First-principles data

| Formula | Symmetry | Functional | Result |
|---|---|---|---|
| ZnCo₅Ti₆ | No. 71 | r2SCAN | EFG tensor eigenvalue Vzz for Zn -0.45 ×10²¹ V/m²; asymmetry parameter η of the Zn EFG tensor 0.34; magnitude of the Zn quadrupole coupling constant 1.33 MHz; highest Zn NQR frequency 0.390 MHz |
| CrNiCuO₄ | No. 74 | r2SCAN+U | EFG tensor eigenvalue Vzz for Cu 14.0 ×10²¹ V/m²; asymmetry parameter η of the Cu EFG tensor 0.92; magnitude of the Cu quadrupole coupling constant 74.2 MHz; highest Cu NQR frequency 42.0 MHz; EFG tensor eigenvalue Vzz for Ni -1.92 ×10²¹ V/m²; asymmetry parameter η of the Ni EFG tensor 0.03 |
| Sn₁₂Pt₄La | No. 204 | r2SCAN | EFG tensor eigenvalue Vzz for La 0.00 ×10²¹ V/m²; EFG tensor eigenvalue Vzz for Sn 10.6 ×10²¹ V/m²; asymmetry parameter η of the Sn EFG tensor 0.78 |
| Al₃LaCaO₇ | No. 35 | r2SCAN | EFG tensor eigenvalue Vzz for Ca -3.41 ×10²¹ V/m²; asymmetry parameter η of the Ca EFG tensor 0.10; magnitude of the Ca quadrupole coupling constant 3.37 MHz; highest Ca NQR frequency 0.721 MHz; EFG tensor eigenvalue Vzz for La -18.8 ×10²¹ V/m²; asymmetry parameter η of the La EFG tensor 0.02 |
| Sn₂AcKCl₈ | No. 2 | r2SCAN+rVV10 | EFG tensor eigenvalue Vzz for Sn -13.8 ×10²¹ V/m²; asymmetry parameter η of the Sn EFG tensor 0.16 |
| ZrScMn₂S₆ | No. 146 | r2SCAN | EFG tensor eigenvalue Vzz for Sc 0.23 ×10²¹ V/m²; asymmetry parameter η of the Sc EFG tensor 0.00; magnitude of the Sc quadrupole coupling constant 1.23 MHz; highest Sc NQR frequency 0.263 MHz; EFG tensor eigenvalue Vzz for Zr 0.32 ×10²¹ V/m²; asymmetry parameter η of the Zr EFG tensor 0.00 |
| Ga₂YCa | No. 123 | r2SCAN | EFG tensor eigenvalue Vzz for Ga 0.10 ×10²¹ V/m²; asymmetry parameter η of the Ga EFG tensor 0.00; magnitude of the Ga quadrupole coupling constant 0.423 MHz; highest Ga NQR frequency 0.211 MHz |
| ThCeS₄ | No. 123 | r2SCAN | EFG tensor eigenvalue Vzz for Ce 0.72 ×10²¹ V/m²; asymmetry parameter η of the Ce EFG tensor 0.00; EFG tensor eigenvalue Vzz for Th -1.42 ×10²¹ V/m²; asymmetry parameter η of the Th EFG tensor 0.00; magnitude of the Th quadrupole coupling constant 107 MHz; highest Th NQR frequency 32.0 MHz |
| BaLiAsF₆ | No. 149 | r2SCAN | EFG tensor eigenvalue Vzz for Li -0.039 ×10²¹ V/m²; asymmetry parameter η of the Li EFG tensor 0.00; magnitude of the Li quadrupole coupling constant 0.038 MHz; highest Li NQR frequency 0.019 MHz; EFG tensor eigenvalue Vzz for Ba -6.81 ×10²¹ V/m²; asymmetry parameter η of the Ba EFG tensor 0.00 |
| MgGa6Sn2 | C2/m | r2SCAN | EFG tensor eigenvalue Vzz for Mg 0.59 ×10²¹ V/m²; asymmetry parameter η of the Mg EFG tensor 0.91; magnitude of the Mg quadrupole coupling constant 2.84 MHz; highest Mg NQR frequency 0.761 MHz; EFG tensor eigenvalue Vzz for Sn -5.36 ×10²¹ V/m²; asymmetry parameter η of the Sn EFG tensor 0.69 |
| Np₂FeN₃ | No. 71 | r2SCAN | EFG tensor eigenvalue Vzz for Fe 0.89 ×10²¹ V/m²; asymmetry parameter η of the Fe EFG tensor 0.17 |
| Ca2Pd4Sn3Bi | P-4m2 | r2SCAN | EFG tensor eigenvalue Vzz for Ca 0.47 ×10²¹ V/m²; asymmetry parameter η of the Ca EFG tensor 0.82; magnitude of the Ca quadrupole coupling constant 0.466 MHz; highest Ca NQR frequency 0.093 MHz; EFG tensor eigenvalue Vzz for Bi -37.5 ×10²¹ V/m²; asymmetry parameter η of the Bi EFG tensor 0.00 |
| Sr2AcTaN4 | Pmn21 | r2SCAN | EFG tensor eigenvalue Vzz for Ta 17.7 ×10²¹ V/m²; asymmetry parameter η of the Ta EFG tensor 0.46; magnitude of the Ta quadrupole coupling constant 1359 MHz; highest Ta NQR frequency 285 MHz |
| Hf₅N₄ | No. 87 | r2SCAN | EFG tensor eigenvalue Vzz for N -0.70 ×10²¹ V/m²; asymmetry parameter η of the N EFG tensor 0.73; magnitude of the N quadrupole coupling constant 0.345 MHz; highest N NQR frequency 0.322 MHz |
| Fe₂Sc₃Ge₄ | No. 2 | r2SCAN | EFG tensor eigenvalue Vzz for Fe 3.04 ×10²¹ V/m²; asymmetry parameter η of the Fe EFG tensor 0.95 |
| WMo2Te4Se2 | P-6m2 | r2SCAN+rVV10 | EFG tensor eigenvalue Vzz for W -21.0 ×10²¹ V/m²; asymmetry parameter η of the W EFG tensor 0.00; EFG tensor eigenvalue Vzz for Mo -5.26 ×10²¹ V/m²; asymmetry parameter η of the Mo EFG tensor 0.00; magnitude of the Mo quadrupole coupling constant 2.80 MHz; highest Mo NQR frequency 0.839 MHz |